When tricarbonyl(trimethylenemethane)ruthenium adsorbed on a full inhibitor layer of butylphosphonic acid (bound by BuPO3H2 → PC4H10O3* + ½ H2; 5.9 per nm²), less one molecule per cell, on bare Mo(110) (1.54 nm² cell) is calculated with r²SCAN+rVV10 (remark: the reference layer relaxed to a lower form), the shortest distance from the molecule's C to an inhibitor's H is 2.71 Å, the height of the precursor's Ru above the undisturbed layer's top heavy atom is 3.0 Å and the net Bader charge of the adsorbed molecule is -0.01 e.

When tricarbonyl(trimethylenemethane)ruthenium adsorbed on a full inhibitor layer of HCOOH (bound by HCOOH → CHO2* + ½ H2; 7.6 per nm²) on clean Ru(0001) (1.57 nm² cell) is calculated with r²SCAN+rVV10, the shortest distance from the molecule's C to an inhibitor's H is 2.50 Å, the height of the precursor's Ru above the undisturbed layer's top heavy atom is 4.0 Å and the net Bader charge of the adsorbed molecule is 0.00 e.

When tricarbonyl(trimethylenemethane)ruthenium adsorbed on a full inhibitor layer of butyl(dimethylamino)dimethylsilane (bound by SiMe2(nBu)(NMe2) + H* → SiC6H15* + C2H7N; 2.1 per nm²) on amorphous SiO2 with 4.1 OH/nm² (1.45 nm² cell) is calculated with r²SCAN+rVV10 (remark: one patch of a glass that a learned potential made; the slab has a lower form), the shortest distance from the molecule's C to an inhibitor's H is 2.71 Å, the height of the precursor's Ru above the undisturbed layer's top heavy atom is 1.2 Å and the net Bader charge of the adsorbed molecule is -0.01 e.

When bis(cyclopentadienyl)dimethylhafnium adsorbed on a full inhibitor layer of aniline (bound by aniline + OH* → C6H6N* + H2O; 4.2 per nm²), less one molecule per cell, on amorphous HfO2 with 6.7 OH/nm² (1.19 nm² cell) is calculated with r²SCAN+rVV10 (remark: one patch of a glass that a learned potential made), the shortest distance from the molecule's C to an inhibitor's H is 2.78 Å, the height of the precursor's Hf above the undisturbed layer's top heavy atom is 1.5 Å and the net Bader charge of the adsorbed molecule is -0.01 e.

We ran r²SCAN+rVV10 on Mo(CO)6 adsorbed on a full inhibitor layer of (dimethylamino)trimethylsilane (bound by SiMe3(NMe2) → SiC5H14N* + ½ H2; 2.0 per nm²) on clean W(110) (1.48 nm² cell) (remark: it binds more strongly between the inhibitors) and found that its shortest distance from the molecule's C to an inhibitor's H is 2.66 Å, its height of the precursor's Mo above the undisturbed layer's top heavy atom is 2.2 Å and its net Bader charge of the adsorbed molecule is -0.07 e.